compound & case & theory & CN_eff(W) & average bond length of W [Å] & CN_eff(O) & average bond length of O [Å] \\
\hline
P42/nmc tetragonal Hf0.5Zr0.5O2 containing 3.12% strontium and 3.12% tungsten on the metal sites & fully relaxed Hf15Zr15SrWO64 supercell, one special quasi-random structure & r2SCAN+rVV10 & 4.3 & 1.839 & 3.2 & 2.128 \\